orthorhombic AsBa4I5 in Immm, No. 71 / SOGGA / E_form: -1.8 eV/atom
K2FeF5 in P4/mmm / r2SCAN / E_form: -2.9 eV/atom
monoclinic Au2MgS2Se2Si in C2, No. 5 / MS0 / E_form: -0.5 eV/atom
cubic CoNbO6Pb2 in Fm-3m, No. 225 / WC (remark: doubtful: it includes the strain energy of another functional's geometry) / E_form: -1.8 eV/atom
Zr3GeP in Cmcm / r2SCAN / E_form: -1.1 eV/atom
tetragonal AgScTe2 in I-42d, No. 122 / PBEsol / E_form: -0.6 eV/atom
LiHfRhPb in F-43m / optB88-vdW / E_form: -0.4 eV/atom
TlInZn2Bi2 in Cm / mBEEF (remark: doubtful: it includes the strain energy of another functional's geometry) / E_form: 0.1 eV/atom
HfAlCN in P3m1 / MACE-MPA-0 (machine-learned potential) / E_form: -0.5 eV/atom
trigonal S2Se4Ta2W in P3m1, No. 156 / LDA / E_form: -0.9 eV/atom
Pd7Sn3 in C2/m / r2SCAN+SOC (remark: doubtful: it includes the strain energy of another functional's geometry) / E_form: -0.5 eV/atom
MgCd3S4 in R-3m / r2SCAN / E_form: -0.9 eV/atom